Calculated properties

the polar Pca2₁ phase of Hf0.5Zr0.5O2 with 6.25 cat.% Ba and 12.5 cat.% Ta (no applied stress, random alloy modelled by one Hf13Zr13Ta4Ba2O64 SQS, single-domain, axis convention: 1 the longest axis, 3 parallel to P on the fluorite-referenced branch) was studied in DFT (r2SCAN) (remark: not checked against measurements), where its e33 equals -1.63 C m⁻², its e31 equals -2.85 C m⁻², its e32 equals -2.30 C m⁻², its e15 equals -0.42 C m⁻² and its e24 equals 0.54 C m⁻².

Within hybrid DFT (HSE06), (Be, Ge)-codoped w-AlN with Be on 8.33% and Ge on 8.33% of cation sites (no applied stress, one SQS realization with cell contents Al40Be4Ge4N48, uniformly poled (one domain)) (remark: not checked against measurements) is found to have an e33 of 1.42 C m⁻², an e31 of -0.55 C m⁻², an e15 of -0.27 C m⁻² and an e31,f of -0.95 C m⁻².

Within DFT (LDA), wurtzite ZnO doped with 16.7% Be on the cation sites (no applied stress, one SQS realization with cell contents Zn40Be8O48, uniformly poled (one domain)) (remark: not checked against measurements) is found to have an e33 of 1.21 C m⁻², an e31 of -0.64 C m⁻², an e15 of -0.49 C m⁻² and an e31,f of -1.21 C m⁻².

Within r2SCAN+rVV10, (Zn, Hf)-codoped w-AlN with Zn on 16.7% and Hf on 16.7% of cation sites ((0001) thin film under -3% biaxial strain, one quasirandom Al32Zn8Hf8N48 supercell, monodomain state) (remark: not checked against measurements) is found to have an e33 of 1.40 C m⁻², an e31 of -0.77 C m⁻², an e15 of -0.55 C m⁻² and an e31,f of -1.31 C m⁻².

Within hybrid DFT (HSE06), wurtzite AlN with Yb on 4.17% of the cation sites (stress-free, one quasi-random Al46Yb2N48 cell, single domain) (remark: not checked against measurements) is found to have an e33 of 1.61 C m⁻², an e31 of -0.62 C m⁻², an e15 of -0.33 C m⁻² and an e31,f of -1.15 C m⁻².

Within hybrid DFT (HSE06), ZrO2:Ce (Pca2₁, Ce on 12.5% of cation sites) (no applied stress, random alloy modelled by one Zr28Ce4O64 SQS, single-domain, axis convention: 1 the longest axis, 3 parallel to P on the fluorite-referenced branch) (remark: not checked against measurements) is found to have an e33 of -1.49 C m⁻², an e31 of -1.90 C m⁻², an e32 of -1.74 C m⁻², an e15 of -0.27 C m⁻² and an e24 of 0.65 C m⁻².

HfO2:Ce (Pca2₁, Ce on 6.25% of cation sites) ((001) film, +3% biaxial strain, Hf30Ce2O64 SQS cell, single domain, axis 1 = long axis, axis 3 ∥ P (fluorite reference)) was studied in r2SCAN+rVV10 (remark: not checked against measurements), where its e33 equals -2.61 C m⁻², its e31 equals -4.14 C m⁻², its e32 equals -2.26 C m⁻², its e15 equals -0.79 C m⁻² and its e24 equals 0.25 C m⁻².

Pca2₁ Hf0.5Zr0.5O2 with 18.8% Lu on cation sites, compensated by vacancies on 4.69% of O sites (no applied stress, random alloy modelled by one Hf13Zr13Lu6O61 SQS, single-domain, axis convention: 1 the longest axis, 3 parallel to P on the fluorite-referenced branch) was studied in DFT (PBEsol) (remark: not checked against measurements; the polar phase is strongly distorted), where its e33 equals -0.41 C m⁻², its e31 equals 0.16 C m⁻², its e32 equals -0.56 C m⁻², its e15 equals 0.20 C m⁻² and its e24 equals 0.82 C m⁻².